{"compound": "gaseous Mn(iPr-fmd)2", "system": "iPr-fmd: N,N'-diisopropylformamidinato", "method": "PBE0-D3(BJ)", "dipole moment [D]": 0.01, "HOMO energy [eV]": -5.51, "computed HOMO-LUMO gap [eV]": 5.17, "zero-point energy [kJ/mol]": 1131.9, "standard entropy at 298 K [J/(mol K)]": 716, "harmonic wavenumber of the strongest infrared band [cm-1]": 1625}
{"compound": "gaseous GaMe(NH3)", "system": "name: ammine(methyl)gallium", "method": "ωB97M-V without VV10//ωB97X-D3(BJ)", "dipole moment [D]": 3.64}
{"compound": "gaseous CH3CH2SSiH2CH2SiH2CH3", "method": "ωB97X-D3(BJ)", "dipole moment [D]": 1.50}
{"compound": "gaseous MoO2Et2", "method": "PBE0-D3(BJ)", "dipole moment [D]": 4.10, "HOMO energy [eV]": -7.96, "computed HOMO-LUMO gap [eV]": 5.48, "zero-point energy [kJ/mol]": 354.0, "standard entropy at 298 K [J/(mol K)]": 421, "harmonic wavenumber of the strongest infrared band [cm-1]": 1019}
{"compound": "gaseous LaCl2(SMe)", "system": "name: dichloro(methanethiolato)lanthanum", "method": "ωB97M-V without VV10//ωB97X-D3(BJ)", "dipole moment [D]": 2.09}
{"compound": "an isolated pair of neutral P and Rh atoms", "system": "lowest electronic state found, positive if the Rh end is positive", "method": "scalar-relativistic r2SCAN", "dipole moment (1.1 Å apart) [D]": 2.45, "dipole moment (1.2 Å apart) [D]": -0.46, "dipole moment (1.3 Å apart) [D]": 0.10, "dipole moment (1.4 Å apart) [D]": -0.59, "dipole moment (1.5 Å apart) [D]": -0.21, "dipole moment (1.6 Å apart) [D]": 0.09}
{"compound": "gaseous IrH(acac)(OH)(CO)", "system": "acac: acetylacetonate", "method": "ωB97X-D3(BJ)", "dipole moment [D]": 5.38}
{"compound": "gaseous Ru(C2H5)Cp(CO)2", "method": "ωB97X-D3(BJ)", "dipole moment [D]": 2.94}
{"compound": "gaseous InMe2(CF3)", "system": "name: dimethyl(trifluoromethyl)indium", "method": "ωB97M-V without VV10//ωB97X-D3(BJ)", "dipole moment [D]": 3.74}
{"compound": "gaseous W(CO)2(N2)", "system": "name: dicarbonyl(dinitrogen)tungsten", "method": "ωB97M-V without VV10//ωB97X-D3(BJ)", "dipole moment [D]": 6.37}
{"compound": "gaseous GeCl2(NCMe)", "system": "NCMe: acetonitrile", "method": "PBE0-D3(BJ)", "dipole moment [D]": 7.49, "HOMO energy [eV]": -7.07, "computed HOMO-LUMO gap [eV]": 6.24, "zero-point energy [kJ/mol]": 127.8, "standard entropy at 298 K [J/(mol K)]": 421, "harmonic wavenumber of the strongest infrared band [cm-1]": 345}
{"compound": "gaseous ZnEtF", "system": "name: ethylfluorozinc", "method": "ωB97M-V without VV10//ωB97X-D3(BJ)", "dipole moment [D]": 3.01}
{"compound": "gaseous SnF4(NHMe2)", "method": "PBE0-D3(BJ)", "dipole moment [D]": 7.21, "HOMO energy [eV]": -9.63, "computed HOMO-LUMO gap [eV]": 7.75, "zero-point energy [kJ/mol]": 274.9, "standard entropy at 298 K [J/(mol K)]": 435, "harmonic wavenumber of the strongest infrared band [cm-1]": 630}
{"compound": "gaseous Mo(CF3)Cl5", "method": "PBE0-D3(BJ)", "dipole moment [D]": 0.86, "HOMO energy [eV]": -8.43, "computed HOMO-LUMO gap [eV]": 2.95, "zero-point energy [kJ/mol]": 55.8, "standard entropy at 298 K [J/(mol K)]": 480, "harmonic wavenumber of the strongest infrared band [cm-1]": 1007}
{"compound": "gaseous CoHCl", "method": "PBE0-D3(BJ)", "dipole moment [D]": 1.61, "HOMO energy [eV]": -8.57, "computed HOMO-LUMO gap [eV]": 4.65, "zero-point energy [kJ/mol]": 17.3, "standard entropy at 298 K [J/(mol K)]": 258, "harmonic wavenumber of the strongest infrared band [cm-1]": 1885}
{"compound": "gaseous Cd(Me)2", "system": "from the crystal with space group P21/c, 4 formula units per primitive cell", "method": "rev-vdW-DF2", "dipole moment [D]": 0.00, "mean Cd-C bond length [Å]": 2.131}
{"compound": "gaseous Zr(NMe2)3(SMe)", "method": "PBE0-D3(BJ)", "dipole moment [D]": 2.61, "HOMO energy [eV]": -5.95, "computed HOMO-LUMO gap [eV]": 5.47, "zero-point energy [kJ/mol]": 742.0, "standard entropy at 298 K [J/(mol K)]": 612, "harmonic wavenumber of the strongest infrared band [cm-1]": 2971}
{"compound": "free pair of neutral yttrium and palladium atoms", "system": "lowest-energy state found, μ > 0 for Pd(δ+) polarity", "method": "scalar-relativistic r2SCAN", "dipole moment (1.3 Å apart) [D]": -4.93, "dipole moment (1.4 Å apart) [D]": -1.51, "dipole moment (1.5 Å apart) [D]": -1.64, "dipole moment (1.6 Å apart) [D]": -1.72, "dipole moment (1.8 Å apart) [D]": -1.91, "dipole moment (2 Å apart) [D]": -2.27}
{"compound": "free pair of neutral helium and tellurium atoms", "system": "lowest-energy state found, μ > 0 for Te(δ+) polarity", "method": "scalar-relativistic r2SCAN", "dipole moment (0.35 Å apart) [D]": -0.18, "dipole moment (0.4 Å apart) [D]": -0.24, "dipole moment (0.45 Å apart) [D]": -0.38, "dipole moment (0.5 Å apart) [D]": -0.61, "dipole moment (0.6 Å apart) [D]": -1.18, "dipole moment (0.7 Å apart) [D]": -1.47}
{"compound": "gaseous Hf(OMe)4(PH3)", "method": "PBE0-D3(BJ)", "dipole moment [D]": 1.61, "HOMO energy [eV]": -7.29, "computed HOMO-LUMO gap [eV]": 6.90, "zero-point energy [kJ/mol]": 500.3, "standard entropy at 298 K [J/(mol K)]": 627, "harmonic wavenumber of the strongest infrared band [cm-1]": 1225}
{"compound": "gaseous BiMe3", "system": "name: trimethylbismuth", "method": "ωB97M-V without VV10//ωB97X-D3(BJ)", "dipole moment [D]": 0.23}
{"compound": "gaseous [La(NCO)3]2", "method": "PBE0-D3(BJ)", "dipole moment [D]": 0.01, "HOMO energy [eV]": -8.47, "computed HOMO-LUMO gap [eV]": 6.51, "zero-point energy [kJ/mol]": 206.5, "standard entropy at 298 K [J/(mol K)]": 689, "harmonic wavenumber of the strongest infrared band [cm-1]": 2302}
{"compound": "gaseous Nb(SiH2Br)Br4", "method": "ωB97X-D3(BJ)", "dipole moment [D]": 1.88}
{"compound": "gaseous SbBr2(NH2)", "system": "name: amidodibromoantimony", "method": "ωB97M-V without VV10//ωB97X-D3(BJ)", "dipole moment [D]": 2.41}
{"compound": "an isolated pair of neutral Cr and Co atoms", "system": "lowest electronic state found, positive if the Co end is positive", "method": "scalar-relativistic r2SCAN", "dipole moment (0.2 Å apart) [D]": 0.69, "dipole moment (0.25 Å apart) [D]": 0.20, "dipole moment (0.3 Å apart) [D]": 0.25, "dipole moment (0.35 Å apart) [D]": -1.55, "dipole moment (0.4 Å apart) [D]": -2.37, "dipole moment (0.45 Å apart) [D]": -2.12}
{"compound": "gaseous ZnEt2(CO)", "method": "PBE0-D3(BJ)", "dipole moment [D]": 0.33, "HOMO energy [eV]": -6.45, "computed HOMO-LUMO gap [eV]": 5.29, "zero-point energy [kJ/mol]": 353.0, "standard entropy at 298 K [J/(mol K)]": 470, "harmonic wavenumber of the strongest infrared band [cm-1]": 3022}
{"compound": "free pair of neutral strontium and mercury atoms", "system": "lowest-energy state found, μ > 0 for Hg(δ+) polarity", "method": "scalar-relativistic r2SCAN", "dipole moment (0.8 Å apart) [D]": -5.68, "dipole moment (0.9 Å apart) [D]": -5.47, "dipole moment (1 Å apart) [D]": -5.73, "dipole moment (1.1 Å apart) [D]": -6.18, "dipole moment (1.2 Å apart) [D]": -6.71, "dipole moment (1.3 Å apart) [D]": -7.21}
{"compound": "free pair of neutral nitrogen and strontium atoms", "system": "lowest-energy state found, μ > 0 for Sr(δ+) polarity", "method": "scalar-relativistic r2SCAN", "dipole moment (0.45 Å apart) [D]": 0.17, "dipole moment (0.5 Å apart) [D]": 0.28, "dipole moment (0.6 Å apart) [D]": 0.03, "dipole moment (0.7 Å apart) [D]": -0.23, "dipole moment (0.8 Å apart) [D]": 0.03, "dipole moment (0.9 Å apart) [D]": 1.15}
{"compound": "gaseous MoO(Me-amd)", "system": "name: (N,N'-dimethylacetamidinato)oxomolybdenum", "method": "ωB97M-V without VV10//ωB97X-D3(BJ)", "dipole moment [D]": 6.31}
{"compound": "gaseous GeCl3(OSiH3)", "method": "PBE0-D3(BJ)", "dipole moment [D]": 0.97, "HOMO energy [eV]": -9.32, "computed HOMO-LUMO gap [eV]": 7.28, "zero-point energy [kJ/mol]": 89.1, "standard entropy at 298 K [J/(mol K)]": 429, "harmonic wavenumber of the strongest infrared band [cm-1]": 957}
{"compound": "free pair of neutral beryllium and phosphorus atoms", "system": "lowest-energy state found, μ > 0 for P(δ+) polarity", "method": "scalar-relativistic r2SCAN", "dipole moment (1.3 Å apart) [D]": -2.51, "dipole moment (1.4 Å apart) [D]": -3.43, "dipole moment (1.5 Å apart) [D]": -3.65, "dipole moment (1.6 Å apart) [D]": -3.79, "dipole moment (1.8 Å apart) [D]": -3.94}
{"compound": "gaseous MoO2Cl2", "method": "PBE0-D3(BJ)", "dipole moment [D]": 1.17, "HOMO energy [eV]": -9.98, "computed HOMO-LUMO gap [eV]": 6.18, "zero-point energy [kJ/mol]": 24.6, "standard entropy at 298 K [J/(mol K)]": 338}